{"compound": "Cs3Ge", "space_group": "I-43m", "method": "DFT-r2SCAN", "computed band gap [eV]": 0.0}
{"compound": "GaAlO3", "space_group": "Pna21", "method": "r2SCAN, averaged at 300 K, over all directions", "mean hole mass [mₑ]": 7.52}
{"compound": "VClF2", "space_group": "C2/m", "method": "r2SCAN+U+rVV10", "net magnetic moment [μB per atom]": 0.0}
{"compound": "Tl5VO5", "space_group": "P1", "system": "nonmagnetic calculation", "method": "r2SCAN+rVV10", "density [g/cm³]": 8.70, "cohesive energy [eV/atom]": 4.19}